First-principles data

- Ge hopping along Si⁰-Si³⁺-O at a Si(110)/SiO2 interface, model D (entry 14: Si-Si 2.34 Å, Si-O-Si 127°) at -0.1% strain: HSE06 formation energy relative to the atom in crystalline Si 3.68 eV
- O hopping along Si³⁺-AlH(for O)-Ge(for Si⁴⁺) at a Si(110)/SiO2 interface, model A (across 13: Si-O-Si 142°): HSE06 energy change in the hop 7.36 eV
- Ga_Si at the a-Ti0.50(Si,Ge)0.50/Si0.5Ge0.5 contact (sample 14, plane 4, site 1, neighbours: 2 Ge, 2 Si): r²SCAN volume added by the dopant 1.12 Å³, energy left once the dopant is taken out 0.00082 eV, volume change left once the dopant is taken out, in size 0.20 Å³
- B for Si in the film (site 4, with 3 Ti, 2 Ge and 2 Si as neighbours) at a contact of amorphous Ti0.50(Si,Ge)0.50 on Si0.5Ge0.5, sample 4: r²SCAN volume added by the dopant -2.55 Å³, energy left once the dopant is taken out 0.00047 eV, volume change left once the dopant is taken out, in size 0.47 Å³
- 2-fold supercell of the (10-11) ruthenium grain boundary with nitrogen occupying interstice 1: r²SCAN excess volume 0.268 Å, specific resistance 0.577 fΩ m²
- (10-13) grain boundary in ruthenium with sulfur occupying interstitial position 1: HSE06 (our DFT code, on a learned potential's structure, mesh ang: 24) segregation energy per defect -0.99 eV
- Sb for Si in plane 4 (site 3, with 4 Si as neighbours) at a contact of amorphous Ti0.50Si0.50 on Si, sample 7: a tunnelling model on HSE06 with spin–orbit coupling log10 of the contact resistivity in Ω cm² -9.46
- P-doped a-Ti0.50(Si,Ge)0.50/Si0.5Ge0.5 interface (sample 3, dopant on Si site 1 in layer 1, coordination 1 Ti + 1 Ge + 2 Si): HSE06 with spin–orbit coupling segregation energy from the bulk -1.47 eV, shift of the electron barrier -0.075 eV
- substitutional Sb on Si site 4 (1 Co and 4 Si neighbors) in layer 2 of the a-Co0.50Si0.50/Si interface (sample 2): r²SCAN (VASP, relaxed, k points: 4, spin orbit: False) segregation energy from the bulk -0.84 eV, shift of the electron barrier -0.260 eV, volume added by the dopant 9.45 Å³
- O2 on Pt(111), with oxygen at 3/8 ML, away from the pair: r²SCAN (VASP, free layers: 2, k points: 12, layers: 4, spin orbit: False) O2 dissociation barrier 0.53 eV, O2 dissociative adsorption energy -0.52 eV, work function before O2 arrives 6.00 eV
- P in a void on the film side of the a-Ti0.50Si0.50/Si interface (sample 23, site 2, coordinated by 3 Ti and 5 Si): HSE06 (VASP, unrelaxed, k points: 2) segregation energy from the bulk 2.43 eV, shift of the electron barrier 0.069 eV
- oxygen on Ru(0001) at -3.5% strain: the mean of r²SCAN and BEEF-vdW O adsorption energy at 1/4 ML -2.63 eV, upright O vibration at 1/4 ML 515 cm⁻¹, energy of swapping the top two layers under oxygen 0.00 eV/atom
- oxygen on a monolayer of Ir on Ir on Ru(0001) at -4.2% strain: the mean of r²SCAN and BEEF-vdW O adsorption energy at 1/4 ML -1.40 eV, O adsorption energy from 1/4 to 1/2 ML -0.86 eV, change in work function at 1/4 ML 0.31 eV, upright O vibration at 1/4 ML 549 cm⁻¹, energy of swapping the top two layers under oxygen 0.00 eV/atom
- As-doped a-Ti0.62(Si,Ge)0.38/Si0.5Ge0.5 interface (sample 3, dopant on Si site 1 in layer 1, coordination 3 Ti + 2 Ge + 1 Si): r²SCAN volume added by the dopant 2.03 Å³, energy left once the dopant is taken out 0.0019 eV, volume change left once the dopant is taken out, in size 0.16 Å³
- B migration in the +1 charge state along the Si⁰-Si²⁺-O path at the Si(110)/SiO2 interface (model E, entry 30, Si-Si bond length 2.35 Å, Si-O-Si bond angle 138°): r²SCAN (CP2K, on a learned potential's structure) energy change in the hop -1.50 eV
- oxygen adlayer on a Re(0001) slab at -1% strain with the second metal layer replaced by Ru: r²SCAN (VASP, four layers) O adsorption energy at 1/4 ML -3.64 eV, upright O vibration at 1/4 ML 551 cm⁻¹
- substitutional Se on Si site 1, coordinated by 2 Ti and 2 Si, on the film side of the interface between Si and amorphous Ti0.50Si0.50 (wide sample 9): r²SCAN volume added by the dopant 2.26 Å³, energy left once the dopant is taken out 0.0010 eV, volume change left once the dopant is taken out, in size 0.83 Å³
- As hop along Si(0)-Si(+1)-O (thick Si(001)/SiO2 interface, model G, entry #26, r(Si-Si) = 2.33 Å, θ(Si-O-Si) = 137°): PET-MAD (a learned potential) energy change in the hop -0.830 eV
- O_ads on W(110) (O2 dose 13.7 L, dosing temperature 350 K): kinetic Monte Carlo on r²SCAN (VASP) oxygen coverage 0.30 ML
- Cl-decorated W Σ9(114) grain boundary (GB variant 2, interstitial site 2 plus the roomy substitutional site): r²SCAN (our DFT code, on a learned potential's structure, coarse mesh) segregation energy per defect -2.72 eV
- substitutional Ga on Si site 4 (2 Co and 3 Si neighbors) in layer 2 of the a-Co0.50Si0.50/Si interface (sample 1): r²SCAN volume added by the dopant 3.08 Å³, energy left once the dopant is taken out 8e-05 eV, volume change left once the dopant is taken out, in size 0.071 Å³
- a Σ11(332) grain boundary in Cu with S for its roomy atom: r²SCAN (CP2K, on a learned potential's structure, mesh ang: 28, transmission mesh ang: 130) specific resistance 0.484 fΩ m²
- O* on the Ru monolayer of Ru/Os/Pt(111) with +3% applied strain: the mean of r²SCAN and BEEF-vdW O adsorption energy from 1/2 to 1 ML -2.09 eV, energy of swapping the top two layers under oxygen 0.10 eV/atom
- wide sample 3 of the Si0.5Ge0.5/amorphous Ti0.50(Si,Ge)0.50 junction with Ge replaced by S at site 7 of atomic plane 1 (neighbour shell of 3 Ti, 2 Ge and 1 Si): r²SCAN volume added by the dopant 3.32 Å³, energy left once the dopant is taken out 0.0010 eV, volume change left once the dopant is taken out, in size 0.26 Å³
- O_ads on Rh(111) (O2 dose 1000 L, dosing temperature 250 K): kinetic Monte Carlo on BEEF-vdW (VASP) oxygen coverage 0.51 ML
- Se in a void on the film side of the a-Hf0.50Si0.50/Si interface (sample 4, site 3, coordinated by 2 Hf and 5 Si): r²SCAN (VASP, relaxed, force limit: 0.01, spin orbit: False) segregation energy from the bulk -0.37 eV, shift of the electron barrier -0.036 eV, volume added by the dopant 13.4 Å³
- B hopping along Si³⁺-Si³⁺-Se(for O) at a thick Si(001)/SiO2 interface, model G (entry 3: Si-Si 2.28 Å, Si-O-Si 126°): HSE06 (VASP, on relaxed structures, arrangements: 3) energy change in the hop 0.870 eV
- substitutional P on Si site 1 (2 Pt and 2 Si neighbors) in layer 1 of the a-Pt0.50Si0.50/Si interface (sample 2): r²SCAN volume added by the dopant 0.965 Å³, energy left once the dopant is taken out 0.00063 eV, volume change left once the dopant is taken out, in size 0.17 Å³
- molecular F2(HO)Si-OSiH3: CCSD(T) at the basis limit Si-O bond energy 6.377 eV, reaction energy with an F atom -0.816 eV, reaction energy with a CF radical -1.693 eV
- a Σ9(114) grain boundary in Mo with O in hole 1 and C in hole 3: r²SCAN (VASP, on a learned potential's structure, coarse mesh) segregation energy per defect -1.88 eV, boundary energy -0.72 J/m²
- +1%-strained rhenium (0001) surface with adsorbed O atoms: the mean of r²SCAN and BEEF-vdW O adsorption energy at 1/4 ML -3.63 eV, O adsorption energy from 1/4 to 1/2 ML -3.49 eV, energy of swapping the top two layers under oxygen 0.00 eV/atom
- a Σ19(116) grain boundary in Cu with O for its tight atom: r²SCAN excess volume 0.435 Å, specific resistance 0.365 fΩ m²